| Crystal | Symmetry | System | Method | DOS within ~0.4 eV of EF [states/eV per atom] |
|---|---|---|---|---|
| Co2ZrSi2 | I4/mmm | Na substituting for Zr, 1 in 5 | DFT (LDA) | 0.563 |